trigonal MoSi5Ge6 (space group P3m1) by r2SCAN (remark: without LO-TO splitting) -> highest Γ-point phonon frequency 409 cm-1
rhombohedral Cd5Sn3Se8 (space group R-3m) by PBEsol (remark: without LO-TO splitting) -> highest Γ-point phonon frequency 154 cm-1
BeCuAgGeS4 (space group I-4) by PBEsol (remark: without LO-TO splitting) -> highest Γ-point phonon frequency 543 cm-1
tetragonal Hf2TaC3 (space group I4/mmm) by HSE06 (remark: without LO-TO splitting) -> highest Γ-point phonon frequency 679 cm-1
K2NiF4-type Rb2MgF4 (space group I4/mmm), +1% uniaxial strain along [100] by r2SCAN (remark: without LO-TO splitting) -> highest Γ-point phonon frequency 433 cm-1
cubic NiV (space group Pm-3m) by PET-OMat-S (machine-learned potential) (remark: without LO-TO splitting) -> highest Γ-point phonon frequency 179 cm-1
tetragonal HfTi2AlB (space group P4/mmm) by PBEsol (remark: without LO-TO splitting) -> highest Γ-point phonon frequency 702 cm-1
tetragonal FeCuC5N6O (space group I4mm), +1.2% biaxial strain in the (001) plane by r2SCAN (remark: without LO-TO splitting) -> highest Γ-point phonon frequency 2258 cm-1